Simulation summary

HSE predicts that cubic perovskite PbTiO3 has a theoretical energy band gap of 2.74 eV.